| Crystal | System | Method | Distance from the N atom to its nearest neighbour, Mo (charge -1) [Å] |
|---|---|---|---|
| 2H-molybdenum ditelluride | interstitial N atom | DD-RSH-CAM | 2.02 |